lone Au atom adsorbed on Ir(111) with both in-plane lattice constants expanded by 3% by transition-state theory on r2SCAN+rVV10 (remark: not checked against measurements; the program warned about an electronic state) → jump rate per path along the easiest diffusion direction at 25 °C 7.1e+08 s⁻¹, jump rate per path along the easiest diffusion direction at 100 °C 3.2e+09 s⁻¹, jump rate per path along the easiest diffusion direction at 250 °C 1.8e+10 s⁻¹, jump rate per path along the easiest diffusion direction at 400 °C 4.6e+10 s⁻¹
isolated Co atom on Cu(111) precovered with 1/4 monolayer of O by transition-state theory on r2SCAN+rVV10 (remark: not checked against measurements; the adatom is metastable, as it's lower once it enters or rearranges the surface; a lower route may have been missed; the added element's arrangement is assumed) → jump rate per path along the easiest diffusion direction at 25 °C 0.22 s⁻¹, jump rate per path along the easiest diffusion direction at 100 °C 110 s⁻¹, jump rate per path along the easiest diffusion direction at 250 °C 120000 s⁻¹, jump rate per path along the easiest diffusion direction at 400 °C 6.1e+06 s⁻¹
F_1 on Ag(100) by transition-state theory on RPBE with r2SCAN+rVV10's prefactor (remark: the same calculation in r2SCAN+rVV10 missed its lab check on barriers; only a scale, as the barrier is under 3 kT) → jump rate per path along the easiest diffusion direction at 25 °C 1.1e+11 s⁻¹, jump rate per path along the easiest diffusion direction at 100 °C 1.9e+11 s⁻¹, jump rate per path along the easiest diffusion direction at 250 °C 3.6e+11 s⁻¹, jump rate per path along the easiest diffusion direction at 400 °C 5.1e+11 s⁻¹
Os_1 on Pt(111) by transition-state theory on RPBE with r2SCAN+rVV10's prefactor (remark: the same calculation in r2SCAN+rVV10 missed its lab check on barriers) → jump rate per path along the easiest diffusion direction at 25 °C 2.4e+06 s⁻¹, jump rate per path along the easiest diffusion direction at 100 °C 4.1e+07 s⁻¹, jump rate per path along the easiest diffusion direction at 250 °C 1e+09 s⁻¹, jump rate per path along the easiest diffusion direction at 400 °C 6e+09 s⁻¹